{"formula": "silver selenide (AgSe)", "sg": "F-43m", "xc": "PW91", "remark": "doubtful: it includes the strain energy of another functional's geometry", "ΔEf [eV atom⁻¹]": 0.07}
{"formula": "ordered Ba0.5Sr0.5Hf0.25Zr0.75O3", "sg": "P-1", "xc": "GGA-PBE", "ΔEf [eV atom⁻¹]": -3.33}
{"formula": "MnFe2Pd2Ni7 intermetallic", "sg": "Pm", "xc": "r²SCAN", "remark": "doubtful: it includes the strain energy of another functional's geometry", "ΔEf [eV atom⁻¹]": -0.15}
{"formula": "ThPtPb intermetallic", "sg": "P-62m", "xc": "SevenNet-0 (machine-learned potential)", "remark": "doubtful: it relaxed to a cell whose proportions differ from the given one's by over 8%", "ΔEf [eV atom⁻¹]": -0.82}
{"formula": "AlAsN2O", "sg": "Cc", "xc": "GGA-PBEsol", "ΔEf [eV atom⁻¹]": -0.88}
{"formula": "ClNaO6Sr2", "sg": "Fm-3m", "xc": "PBE+D3(BJ)", "ΔEf [eV atom⁻¹]": -1.58}
{"formula": "yttrium copper germanide (YCu2Ge2)", "sg": "I4/mmm", "xc": "GGA-PBEsol", "ΔEf [eV atom⁻¹]": -0.57}
{"formula": "ordered Sn0.5Ge0.5S", "sg": "Pmc21", "case": "atomically thin sheet, layer count 1", "xc": "LDA", "remark": "doubtful: it includes the strain energy of another functional's geometry", "ΔEf [eV atom⁻¹]": -0.32}
{"formula": "ordered Sn0.5Si0.5O2", "sg": "Cmmm", "xc": "GGA-PBEsol", "remark": "doubtful: it includes the strain energy of another functional's geometry", "ΔEf [eV atom⁻¹]": -2.16}
{"formula": "hafnium vanadium oxide (Hf3VO8)", "sg": "Cm", "xc": "GGA-PBE", "ΔEf [eV atom⁻¹]": -3.22}
{"formula": "AlBN2", "sg": "R3m", "xc": "PET-OMAD-S (machine-learned potential)", "ΔEf [eV atom⁻¹]": -1.06}
{"formula": "tungsten molybdenum nitride (WMoN)", "sg": "P2/m", "xc": "GGA-PBEsol", "remark": "doubtful: it includes the strain energy of another functional's geometry", "ΔEf [eV atom⁻¹]": -0.31}
{"formula": "MgCd4Te5", "sg": "I-4m2", "xc": "MACE-MPA-0 (machine-learned potential)", "ΔEf [eV atom⁻¹]": -0.57}
{"formula": "scandium gallium indium oxide (ScGaIn2O6)", "sg": "R3", "xc": "GGA-PBE", "ΔEf [eV atom⁻¹]": -2.02}
{"formula": "Sr2CoH6", "sg": "Fm-3m", "xc": "LDA", "remark": "doubtful: it includes the strain energy of another functional's geometry", "ΔEf [eV atom⁻¹]": -0.78}
{"formula": "RbKBa6", "sg": "P-6m2", "xc": "LDA", "ΔEf [eV atom⁻¹]": 0.19}
{"formula": "InGaBi2", "sg": "P3m1", "xc": "GGA-PBE", "ΔEf [eV atom⁻¹]": 0.04}
{"formula": "niobium titanium oxide (NbTiO4)", "sg": "Cmmm", "xc": "GGA-PBEsol", "ΔEf [eV atom⁻¹]": -2.91}
{"formula": "LuReNiAl intermetallic", "sg": "F-43m", "xc": "MACE-MPA-0 (machine-learned potential)", "ΔEf [eV atom⁻¹]": -0.10}
{"formula": "ordered Zr0.5Ti0.5Te1.25Se0.75", "case": "atomically thin sheet", "xc": "GGA-PBEsol", "ΔEf [eV atom⁻¹]": -0.91}
{"formula": "scandium aluminum arsenide (Sc2AlAs3)", "sg": "Immm", "xc": "GGA-PBE", "ΔEf [eV atom⁻¹]": -0.91}
{"formula": "ordered RbCl0.5I0.5", "sg": "P4/mmm", "xc": "PET-OMat-S+D3(BJ) (machine-learned potential)", "ΔEf [eV atom⁻¹]": -1.94}
{"formula": "CuC2N2S2", "sg": "P-1", "case": "sheet, 1 layer", "xc": "PBE+D3(BJ)", "remark": "not the ground state", "ΔEf [eV atom⁻¹]": 0.29}
{"formula": "AsBiS2Sb2Te4", "sg": "Cm", "xc": "LDA", "ΔEf [eV atom⁻¹]": -0.19}